DFT results

compound & symmetry & method & B$_0$ [GPa] \\
\hline
Cs$_3$KS$_2$ & No. 115 & GGA-PBEsol & 16 \\